r2SCAN+rVV10 gives Tl2UGeSe4 in P2/m a mean electron mass of 6.10 m_e. DFT-r2SCAN predicts that Ho3Al5O12 in Ia-3d has a mean electron mass of 1.00 m_e. r2SCAN+rVV10 predicts that C32H20Co2N2O8 in No. 12 has a mean electron mass of 4.80 m_e. DFT-r2SCAN predicts that AgMg2PuO6 in No. 146 has a mean electron mass of 4.30 m_e. r2SCAN+rVV10 gives Ba11Ta6S26 in P1 a mean electron mass of 0.61 m_e. r2SCAN+rVV10 gives C8H4F4N2O4 in No. 15 a mean electron mass of 8.20 m_e. DFT-r2SCAN gives MgHfN2 in No. 62 a mean electron mass of 0.58 m_e. r2SCAN+rVV10 gives Cs5H4Br in No. 12 a mean electron mass of 1.00 m_e. DFT-r2SCAN predicts that AgW3O9F in No. 9 has a mean electron mass of 4.30 m_e. r2SCAN+U+rVV10 gives NiSeO3 in C2/m a mean electron mass of 1.80 m_e. DFT-r2SCAN predicts that CaY2O4 in No. 62 has a mean electron mass of 0.96 m_e. r2SCAN+rVV10 gives BeSnF4 in No. 11 a mean electron mass of 1.00 m_e. DFT-r2SCAN gives KHgRu2O8 in No. 2 a mean electron mass of 3.60 m_e. DFT-r2SCAN predicts that SrGdO(BO3) in No. 62 has a mean electron mass of 0.59 m_e. r2SCAN+rVV10 predicts that CsTaS3 in No. 62 has a mean electron mass of 1.30 m_e. r2SCAN+U predicts that KLiMn2F6 in R3 has a mean electron mass of 0.58 m_e.